Q: What does transition-state theory on HSE06-D3(BJ)//r2SCAN+rVV10 give for the etch step (*Ge)(*GeF)2GeF + HCl(g) → (*Ge)(*GeF)GeClF + *GeHF (HCl breaking the Ge-Ge chain bond) on Ge(110), with one F on each top Ge atom (1.36 nm² cell) (remark: r2SCAN+rVV10 missed its lab check on barriers)?
A: The decadic logarithm of the barrier-crossing frequency per vacant site in s⁻¹ from the gas at 1 Torr and 25 °C is -25.2, the decadic logarithm of the barrier-crossing frequency per vacant site in s⁻¹ from the gas at 1 Torr and 250 °C is -13.2, the decadic logarithm of the barrier-crossing frequency per vacant site in s⁻¹ from the gas at 1 Torr and 600 °C is -6.7, the log₁₀ of the surface reaction rate constant k (s⁻¹) from the adsorbed state at 25 °C is -19.5, the log₁₀ of the surface reaction rate constant k (s⁻¹) from the adsorbed state at 250 °C is -6.0 and the log₁₀ of the surface reaction rate constant k (s⁻¹) from the adsorbed state at 600 °C is 1.3.

Task: estimate the transition-state theory on RPBE//r2SCAN+rVV10 result for the reaction AsH3(g) + CH3* → AsH2* + CH4(g) (exchange with a surface group; the molecule's H atom bonds to the surface group's C atom, and the rest of the molecule stays on the surface) at a surface Ga atom at the trench's edge on otherwise clean GaAs(001)-β2(2×4) (a neighbouring As bears H, 2.55 nm² cell) (remark: not checked against measurements).
Answer: log10 of the number of barrier crossings per second per free site from the gas at 1 Torr, 400 °C -8.0 and log10 of the number of barrier crossings per second per free site from the gas at 1 Torr, 550 °C -6.1

Q: What does transition-state theory on r2SCAN+rVV10 give for the reaction O-SiH2(NEt2)* + H2O2 → O-SiH2(OOH)* + HNEt2 (co-reactant's ligand exchange; following O-H* + SiH2(NEt2)2 → O-SiH2(NEt2)* + HNEt2; the grafted Si is bonded to one O of the surface) on α-cristobalite SiO2(101) with 4.9 single silanols per nm² (1.63 nm² cell) (remark: this method missed its lab check on barriers; other bonds change too)?
A: The log10 of the number of barrier crossings per second per free site from the gas at 1 Torr and 200 °C is 4.7, the log10 of the number of barrier crossings per second per free site from the gas at 1 Torr and 300 °C is 4.2, the log10 of the number of barrier crossings per second per free site from the gas at 1 Torr and 400 °C is 3.8, the log10 k for the surface reaction of the adsorbed reactant (k in s⁻¹, 100 °C) is 9.2, the log10 k for the surface reaction of the adsorbed reactant (k in s⁻¹, 200 °C) is 9.9 and the log10 k for the surface reaction of the adsorbed reactant (k in s⁻¹, 300 °C) is 10.4.

Q: What does transition-state theory on HSE06-D3(BJ)//r2SCAN+rVV10 with a ωB97M-V cluster correction give for the etch step (*Si)(*SiH)2Si• + CH3F(g) → (*Si)(*SiH)2SiF + CH3(g) (the dangling bond taking F from CH3F) on (110) surface of silicon with every outermost atom terminated by a single hydrogen atom (supercell cross-section 1.25 nm²) (remark: r2SCAN+rVV10 missed its lab check on barriers; semilocal DFT tends to lower or remove radicals' barriers)?
A: The decadic logarithm of the barrier-crossing frequency per vacant site in s⁻¹ from the gas at 1 Torr and 25 °C is -10.6, the decadic logarithm of the barrier-crossing frequency per vacant site in s⁻¹ from the gas at 1 Torr and 250 °C is -4.3, the decadic logarithm of the barrier-crossing frequency per vacant site in s⁻¹ from the gas at 1 Torr and 600 °C is -0.7 and the log₁₀ of the surface reaction rate constant k (s⁻¹) from the adsorbed state at 25 °C is -3.1.

Q: What does transition-state theory on RPBE//r2SCAN+rVV10 give for the etch step (*N)3Si(NH2) + HCl(g) → (*N)3SiCl + NH3(g) (HCl replacing NH2) on β-Si$_{3}$N$_{4}$(10$\bar{1}$0) slab capped with 4.5 NH$_{2}$/nm² and 4.5 NH/nm² (supercell cross-section 1.32 nm²) (remark: r2SCAN+rVV10 missed its lab check on barriers; a higher saddle may lie on the way; a lower path may exist; the saddle covers only a later part of the step)?
A: The decadic logarithm of the barrier-crossing frequency per vacant site in s⁻¹ from the gas at 1 Torr and 600 °C is -1.5.

Q: What does transition-state theory on r2SCAN+rVV10 give for the etch step *HfF + HF(g) → *HfF-F + H (on 1 O), where F is shared with Hf (HF splitting its H-F bond; once the site has reacted with 1 HF) on bare amorphous HfO$_{2}$ surface (1.19 nm^2 surface supercell) (remark: not checked against measurements; one patch of a glass that a learned potential made)?
A: The common logarithm of the reaction frequency per free site in s⁻¹ at 600 °C, gas supplied at 1 Torr is 4.2, the log10 k (k in s⁻¹) at 25 °C, starting from the adsorbed state is 7.5, the log10 k (k in s⁻¹) at 250 °C, starting from the adsorbed state is 9.4 and the log10 k (k in s⁻¹) at 600 °C, starting from the adsorbed state is 10.4.

Q: What does transition-state theory on HSE06-D3(BJ)//r2SCAN+rVV10 give for the reaction O-Si(SiCl3)Cl2* + H2O → O-Si(SiCl3)Cl(OH)* + HCl (co-reactant's ligand exchange; following O-H* + Si2Cl6 → O-Si(SiCl3)Cl2* + HCl; the grafted Si is bonded to one O and two OH of the surface; SiCl3 = trichlorosilyl) on hydroxylated α-Al2O3(0001), with 15.3 bridging OH per nm² (1.37 nm² cell) (remark: r2SCAN+rVV10 missed its lab check on barriers; the products lie above the transition state; the saddle may be that of another motion)?
A: The log10 of the number of barrier crossings per second per free site from the gas at 1 Torr and 100 °C is 4.8, the log10 of the number of barrier crossings per second per free site from the gas at 1 Torr and 200 °C is 4.4, the log10 of the number of barrier crossings per second per free site from the gas at 1 Torr and 300 °C is 4.1, the log10 of the number of barrier crossings per second per free site from the gas at 1 Torr and 400 °C is 3.9, the log10 k for the surface reaction of the adsorbed reactant (k in s⁻¹, 100 °C) is 5.5 and the log10 k for the surface reaction of the adsorbed reactant (k in s⁻¹, 200 °C) is 7.0.